Simulation summary

We ran DFT (r2SCAN) on Ni5Pt in No. 38 and found that its site moments (Pt) is 0.35 μB.